DFT results

B4 Ta3 W3 (space group C2, #5) was studied in HSE06, where its mean density of states in a window of roughly ±0.4 eV centred on E$_{F}$ equals 0.258 states/eV per atom.
Within r²SCAN, a (001) slab of Ga2 Pt4 Sr1 (space group P4$_{2}$/mnm, #136) (film 10.0 angstroms in thickness) (remark: doubtful) is found to have a mean density of states in a window of roughly ±0.2 eV centred on E$_{F}$ of 0.344 states/eV per atom.
A neutral Mg vacancy in Mg2Pd9In (space group P4/mmm) (24-atom cell) was studied in PBEsol+DMFT, where its largest lasting magnetic moment of any d shell in the paramagnetic regime equals 0.118 μ_B and its largest instantaneous d-shell magnetic moment equals 0.660 μ_B.
A neutral Sc-on-Hf antisite (Sc$_{\mathrm{Hf}}$) in Hf1 Ru3 Sc2 (space group P4/mmm, #123) (24-atom simulation cell) was studied in r2SCAN+SOC, where its mean density of states in a window of roughly ±0.4 eV centred on E$_{F}$ equals 0.727 states/eV per atom.
A neutral vanadium vacancy (Vac$_{\mathrm{V}}$) in Hf2 N3 V1 (space group P-3m1, #164) (24-atom simulation cell) was studied in HSE06, where its mean density of states in a window of roughly ±0.4 eV centred on E$_{F}$ equals 0.111 states/eV per atom, its spin polarization near the Fermi level equals -38.17 %, its total magnetization of the cell equals 7.069 μ_B and its largest on-site spin moment equals 2.013 μ_B.
Within r²SCAN, S substituting for P (site 3 of 4) in AlB3P4 (space group R3m) (1 in 16) is found to have a ΔE$_{sub}$ of -0.4 eV.
Within PBEsol, Ce1 Pd2 Si2 (space group I4/mmm, #139) is found to have an a-axis lattice constant of 4.133 Å, a c of 9.986 Å, a density ρ of 7.964 g/cm3, a mean nearest-neighbour distance of 2.547 Å and a smallest interatomic separation of 2.336 Å. As measured, it has a = 4.237, c = 9.888 Å (ThCr2Si2 type, powder diffraction).
Within HSE06, Au1 Nd1 Sb2 (space group P4/nmm, #129) (remark: doubtful: the run may have ended in a false, metastable or unconverged electronic or spin state) is found to have a mean density of states in a window of roughly ±0.2 eV centred on E$_{F}$ of 1.031 states/eV per atom, a spin polarization near the Fermi level of 69.37 % and a largest on-site spin moment of 3.343 μ_B.
Within rVV10, a neutral Te-on-Se antisite (Te$_{\mathrm{Se}}$) (site 4 of 9) in Hf1 Pt4 Se9 Te1 (space group P3m1, #156) (45-atom supercell, referenced to the pure elements) is found to have a defect formation energy of 0.1 eV.
Si substituting for As (site 3 of 6) in In2Al5As6Sb (space group R3m) (16.7% Si) was studied in PBEsol (remark: doubtful), where its total magnetization of the cell equals 0.116 μ_B and its largest on-site spin moment equals 0.039 μ_B.
ordered Mg$_{0.4}$Cd$_{0.3}$Hg$_{0.3}$S$_{0.2}$Se$_{0.8}$ (space group Pm, #6) was studied in mBJ, where its m$_{h}$* (harmonic average over directions) equals 0.471 m₀ and its optical transition energy (median) equals 6.156 eV.
Within LDA, a (110) slab of Ag1 Ca5 (space group P4/mmm, #123) (film 10.6 angstroms in thickness) (remark: doubtful: it includes the strain energy of another functional's geometry) is found to have a specific surface energy of 0.7 J m⁻².
Within MACE-MPA-0 (machine-learned potential), a (11-20) slab of Ge2 Ni1 Sr1 (space group R-3m, #166) (film 4.0 angstroms in thickness) is found to have a specific surface energy of 0.7 J m⁻².
ordered Ba$_{0.75}$Sr$_{0.25}$ (space group Cmcm, #63) was studied in r2SCAN+SOC, where its calculated bandgap energy equals 0.0 eV.
The (11-20) surface of CsHgTlCl6 (space group P312) (3.4 Å film) was studied in GAM, where its E$_{vac}$ − E$_{VBM}$ equals 7.3 eV.
Si substituting for N (Si$_{\mathrm{N}}$) (site 1 of 4) in ordered In$_{0.25}$Al$_{0.75}$N (space group P2$_{1}$, #4) (1 out of 16) was studied in PBEsol, where its total magnetization of the cell equals 1 μ_B and its largest on-site spin moment equals 0.263 μ_B.